DFT results

formula, space group, system, functional, remark, result
gas-phase dissociative electron attachment e⁻ + YCp2H → YCpH + Cp⁻, -, -, B2GP-PLYP-D3(BJ)//ωB97X-D3(BJ), not checked against measurements, thermodynamic threshold (T = 0 K) 2.94 eV
a-In–Ga–Zn–O with cation ratio In:Ga:Zn = 1:2:1, -, "11 O atoms (those within 4 Å of the defect) at interstitial H (charge -1; as H on metal; nearest metals Ga at 1.5 Å, Ga at 2.6 Å, Ga at 2.8 Å, Ga at 3.4 Å and Zn at 3.4 Å)", r²SCAN, "not checked against measurements; a learned potential made the glass; usually not the lowest form at this charge; includes a lasting rearrangement of the glass; without the cell's charged background, about 0.2 eV higher per unit of positive charge", mean initial-state ΔE_B(O 1s) relative to the same atoms with no defect 0.06 eV
"2D NbOClI (NbOI₂ prototype), Cl top / I bottom", -, after relaxation of an initially polar structure, r2SCAN+rVV10, -, metal-oxygen chain-axis lattice constant 3.877 Å; halogen-bridged lattice constant 7.149 Å; metal dimerization d_long − d_short across the halogen bridges 1.086 Å
orthorhombic hafnium oxide, "Pca2₁, no. 29", "F–La defect pair (F_O–La_Hf), charge state +1, total spin 1/2, O site with CN = 3 (avg. O–Hf 2.10 Å), point group ≈ C1", PBEsol on HSE06 geometries, "a lower, rearranged state exists; the electron may be partly the host's own", summed spin population Σρ(F) 0.00 electrons; summed spin population Σρ(Hf) -0.01 electrons; summed spin population Σρ(La) 0.04 electrons; summed spin population Σρ(O) 0.98 electrons
clean (001) face of TiSi₂ in the C54 structure, -, "Mo atom (in C6MoO5; bonded to 6 C) of reacted Mo(CO)6 (split into C6MoO5 (on Si and Ti) and O (on Si and Ti)), coverage 0.64 × 10¹⁴ cm⁻²", PBEsol ΔSCF on r2SCAN+rVV10 geometries, "not checked against measurements; the thin slab distorts; the surface is metastable, as it has a lower form; other products may be lower; less sure for a transition metal in a compound", Mo 3d5/2 core-level shift vs. Mo bonded to 6 C in gaseous molybdenum hexacarbonyl (adsorbate-free surface work function added) -2.77 eV
diamond (Fd-3m) with As on 1.56% of the C sites (2.8×10²¹ cm⁻³), -, "periodic array of neutral dopants, at the undoped r2SCAN lattice", r²SCAN, not checked against measurements, "SOC-induced change in E_F − E_CBM (undoped host, rigid-band approximation, same electron concentration) 0.000 eV"
"aqueous conversion of [Fe(C6H5O2)(H2O)4]⁺ (octahedral, quintet, ligand bound by 1 phenolic O and 1 phenolic OH, protonated at coordinated phenolic O) to [Fe(C6H5O2)(H2O)3]⁺ (trigonal bipyramidal, quintet, ligand bound by 1 phenolic O and 1 phenolic OH, protonated at coordinated phenolic O)", -, "balanced by liquid water; ligand, in any protonation state: catecholate", ωB97M-V/SMD//B3LYP-D4 with no outer waters, not checked against measurements, ΔG° at 25 °C 13.0 kJ/mol
α-cristobalite SiO₂(101) surface with 4.9 single silanol groups per nm², -, "band of the In-O stretch of OH bonded to In (one mode per cell) at the reacting site after the step In-O-H* + HfCl4 → In-O-HfCl3* + HCl (earlier: InMe3 binds at O-H and loses Me as CH4, then H2O replaces the grafted group's Me with OH, releasing CH4 (twice)), 1.6 nm² per periodic cell", PBEsol, "not checked against measurements; another conformer than in r2SCAN+rVV10; the product may have lower forms; rough, from few k-points", IR band intensity per simulation cell (sum over both field directions parallel to the surface) 77 km/mol